hybrid DFT (HSE06) predicts that intermetallic Fe2RuSn3 (Imma) (remark: doubtful: it includes the strain energy of another functional's geometry) has an excess enthalpy over a mechanical mixture of P6/mmm FeSn and P6/mmm RuSn of -87.92 meV/atom.